Simulation summary

gaseous RhOI2⁺, triplet, rearranged, cation of: diiodooxorhodium by PBE0-D3(BJ)//ωB97X-D3(BJ) (remark: the singlet is spin-contaminated, so the true gap is probably about twice this) => electronic energy of the singlet relative to the triplet 0.31 eV
bare copper(111), reaction C6H4N3* + H2O → benzotriazole + OH* at a full inhibitor layer of benzotriazole (bound by benzotriazole → C6H4N3* + ½ H2; 4.7 per nm²), 1.48 nm² cell by r²SCAN+rVV10 (remark: this method missed its lab check on layers' densities and losses; includes a rearrangement of the surface) => activation barrier (from the adsorbed state) 0.09 eV